Calculated properties

crystal & symmetry & theory & magnetic moment [μB per atom] \\
\hline
Sr7LaCu4V4O24 & P-43m & DFT (r2SCAN) & 0.0 \\
ScHf5N3 & C2/m & DFT (r2SCAN) & 0.0 \\